## m-hafnium dioxide, Ag dopant on a Hf site, total spin moment of 1 μB in the +2 charge state and 0 μB in the +1 charge state, with a metastable structure in the +1 charge state
DD-r²SCAN results
remark: such values missed their lab check
Eem^vert (e⁻ capture, initial q = +2): 4.63 eV